Computed values

At the DFT (LDA) level, NbSSe (R3m) (same cell size and shape as ReSSe) shows a computed band gap E_g of 0.0 eV.

At the DFT-PBEsol level, InAl7N8 (P3m1) (biaxially strained by +2% in the (10-10) plane, cell otherwise fixed) shows a computed band gap E_g of 1.2 eV.

As measured, Ga0.5In0.5Sb (alloy, F-43m) has a band gap of 0.34 eV. At the PBE+D3 level, GaInSb2 (P3m1) shows a computed band gap E_g of 0.0 eV.

At the r2SCAN+rVV10 level, In2Ga6Se5S3 (P3m1) (at a pressure of 0.5 GPa) shows a computed band gap E_g of 1.2 eV.